With PET-MAD-S 1.6 (machine-learned potential), we obtain for SnSrTe2 [Cm] a min. optical phonon freq. at Γ (imag. as negative) of -36.45 cm^-1. Calculations on Sr2Ag2AsPO8 [Amm2] (+1% uniaxial strain along [010]) with GGA-PBEsol (remark: without LO-TO splitting) yield a top zone-centre optical mode of 981 cm^-1.